Simulation summary

Compound; System; Method; Remark; Core-level C 1s binding-energy shift (relative to C bonded to 2 H and 2 C in gaseous butanal, a mean over 2 such atoms) [eV]; Initial-state part of the C 1s shift (relative to C bonded to 2 H and 2 C in gaseous butanal, a mean over 2 such atoms) [eV]; Final-state (screening) part of the C 1s shift (relative to C bonded to 2 H and 2 C in gaseous butanal, a mean over 2 such atoms) [eV]
Si(100)-(2×1), with one H on each dimer atom; "C atom (in C4H9O; bonded to 2 H and 2 C; one of 2 alike) of reacted butanal (turned into C4H9O (with H from the slab, on Si)), coverage 0.85 per nm²"; r²SCAN ΔSCF on r²SCAN+rVV10 geometries; "not checked against measurements; other products may be lower"; -1.79; -0.28; -1.51